First-principles data

According to the study of a defect in HSE06 (with r²SCAN+rVV10's lattice and size correction), a La-on-Zn substitution (La<sub>Zn</sub>) in rhombohedral AlZnSbTe (R3m, no. 160) has an E<sub>A</sub> − E<sub>VBM</sub> of the defect (HSE06) of 2.03 eV, a distance of the deepest charge transition level from the closer band edge, calculated with HSE06 of 0.41 eV and a HSE06 depth of the La donor level below the CBM of 0.41 eV.

According to r²SCAN, AgCu2PSe4 (I-42m) has a volume per atom of 22 Å³/atom.

At the r²SCAN level, tetragonal Ni<sub>2</sub>Mn (I4<sub>1</sub>/amd, no. 141) shows a heat of formation of -0.2 eV atom⁻¹.

According to r²SCAN+rVV10, the (0001) facet of trigonal SnTe<sub>5</sub> (P-3m1, no. 164) has a specific surface energy of 0.2 J m-2.

According to r²SCAN, monoclinic Pt<sub>2</sub>LaLi<sub>3</sub> (C2/m, no. 12) has a compression modulus of 55 GPa.

At the r²SCAN level, orthorhombic Cu<sub>3</sub>Li (Cmmm, no. 65) shows a volume per atom of 12 Å³/atom.

According to r²SCAN, the (103) facet of tetragonal In<sub>2</sub>Eu<sub>2</sub>Ca<sub>2</sub>N (I4<sub>1</sub>/amd, no. 141) has a WF of 2.8 eV.

At the r²SCAN+rVV10 level, orthorhombic Ga<sub>3</sub>SiCN<sub>3</sub> (Pmn2<sub>1</sub>, no. 31) shows a volume per atom of 11 Å³/atom.

According to HSE, orthorhombic ordered Sn<sub>0.75</sub>Ge<sub>0.25</sub>O<sub>2</sub> (Immm, no. 71) has an n-type Fermi surface complexity factor N<sub>v</sub>*K* from HSE06 of 1, a m<sub>e</sub>* (HSE06, lightest direction) of 0.21 m₀, a largest principal electron effective mass (HSE06) of 0.27 m₀, an assured Fermi surface complexity factor for electrons from HSE06 of 1, an assured conduction-band density of states effective mass at the HSE06 level of 0.24 m₀ and a minimum direct CB1–CB2 splitting near the CBM (HSE06, up to 5 eV) of 3.51 eV.

According to PBEsol, at the ground state's structure, triclinic Zr<sub>3</sub>Y<sub>4</sub>O<sub>12</sub> (P-1, no. 2) has an estimated depth of the Ce³⁺ 5d level below the conduction band edge of 0.35 eV.

According to a search for surface states (r²SCAN), Y2Ge2O7 (P41212) has a computed energy range of the band gap covered by surface states of 0.52 eV, a computed extension of filled surface states into the gap from the valence band edge of 0.51 eV and a computed in-gap extent of unoccupied surface states below the bulk CBM of 0.01 eV.

According to HSE, cupromolybdite (Mo<sub>2</sub>Cu<sub>3</sub>O<sub>9</sub>) has a computed lowest direct bandgap of 3.47 eV and a computed band gap in the presence of spin-orbit coupling of 3.44 eV.